Calculated properties

| Crystal | Space group | Theory | Remark | Result |
|---|---|---|---|---|
| Pu | P21/m | vdW-DF-cx | doubtful | electronic density of states near the Fermi level (within about 0.4 eV) 2.368 states/eV per atom; spin polarization P close to the Fermi level 2.25 %; largest on-site spin moment 2.501 Bohr magnetons |
| CdF6Mo | R-3 | PBEsol0 | - | net spin moment 0.25 μB per atom |